Computed values

* AcSi (041) surface in Cmcm: r²SCAN+rVV10 specific surface energy 0.94 J/m²
* Fe2As in P-62m, (11-21) surface: DFT (r2SCAN) specific surface energy 0.50 J/m²
* NiPd3Si4 (021) surface in Pmc2_1, non-spin-polarized: DFT (r2SCAN) specific surface energy 1.49 J/m²
* NaU2Hf4P7 (0001) surface in P6_3/mmc: DFT (r2SCAN) specific surface energy 0.66 J/m²
* SnSi9 (001) surface in P2/c: DFT (r2SCAN) (remark: may be polar) specific surface energy 1.26 J/m²
* HgZn2Be3Te6 in Pmc21, (110) surface: DFT (r2SCAN) specific surface energy 0.25 J/m²
* Gd2GaHf3N3 (001) surface in C2/m: DFT (r2SCAN) specific surface energy 1.64 J/m²
* TaNb11Si11B (110) surface in Imm2: DFT (r2SCAN) specific surface energy 1.63 J/m²
* hcp Cd in P63/mmc, (10-13) surface: r²SCAN+rVV10 specific surface energy 0.74 J/m²; vs lab value: Cd (phase not stated): mean surface energy 0.67 J/m² (573 K)
* pyrochlore Nd2Zr2O7 (331) surface, alternative termination: DFT (r2SCAN) specific surface energy 1.34 J/m²
* Ti2TaNbC4 (10-1) surface in P2/c: DFT (r2SCAN) specific surface energy 1.69 J/m²
* Ti2BiSb3 in Fmm2, (010) surface: DFT (r2SCAN) specific surface energy 0.82 J/m²
* Ba2IrO6 (110) surface in Fm-3m: DFT (r2SCAN) specific surface energy 0.43 J/m²
* Ba2CuInO3Te (101) surface in P4/nmm: DFT (r2SCAN) specific surface energy 0.61 J/m²
* BaPtGe (100) surface in P2_13: DFT (r2SCAN) specific surface energy 0.95 J/m²
* Sr8CrSn7O24 (010) surface in P-1: DFT (r2SCAN) specific surface energy 1.29 J/m²
* Ni5Cu2Zn6 in I-43m, (310) surface, no spin: DFT (r2SCAN) specific surface energy 1.68 J/m²
* CaAu2O2 (101) surface in I4_1/amd: r²SCAN+rVV10 (remark: perhaps lowered by a distortion) specific surface energy 0.75 J/m²
* A15 Zr3Au in Pm-3n, (310) surface: DFT (r2SCAN) specific surface energy 1.94 J/m²
* Mg11BeSnSi11As24 (110) surface in P1: DFT (r2SCAN) specific surface energy 0.82 J/m²
* Y5Si4 (100) surface in Pnma: DFT-LDA specific surface energy 1.29 J/m²
* MnGa14SnAs16 (112) surface in I-42m: DFT (r2SCAN) (remark: perhaps lowered by a distortion) specific surface energy 0.87 J/m²
* Rb2AgTaO4 in P4/mmm, (211) surface: DFT (r2SCAN) specific surface energy 0.62 J/m²
* CoMnScSbO6 (01-12) surface in R3: DFT (r2SCAN) (remark: may be polar) specific surface energy 1.14 J/m²
* Au in Im-3m, (110) surface: DFT (r2SCAN) specific surface energy 0.93 J/m²; vs lab value: Au (fcc, Fm-3m): mean surface energy 1.4 J/m² (solid surface tension)
* Bi2O2(SO3) in P1, (100) surface plane: DFT (r2SCAN) specific surface energy 0.47 J/m²
* VMo2N5 (001) surface in Cmcm: r²SCAN+rVV10 specific surface energy 0.77 J/m²
* Hf2TaW3 (02-21) surface in R-3m: DFT (r2SCAN) specific surface energy 3.03 J/m²
* V5Al2C3 (01-12) surface in R-3m: DFT (r2SCAN) specific surface energy 2.24 J/m²
* YHf2ZrN4 in P21/m, (001) surface: DFT (r2SCAN) specific surface energy 1.32 J/m²
* KBa4Sr3Bi3Te3 (02-21) surface in R3: r²SCAN+rVV10 specific surface energy 0.57 J/m²
* alpha′-P4Se3 (010) surface: r²SCAN+rVV10 specific surface energy 0.14 J/m²